FePd7 (space group Fm-3m), Ru substituting for Fe, 1 in 4 by LDA (remark: doubtful) => substitutional energy 1.1 eV
MgNiP2O7 (space group C2, No. 5), As_{O} (site 1 of 4), substitution level 1/21 by PBEsol => substitutional energy 7.0 eV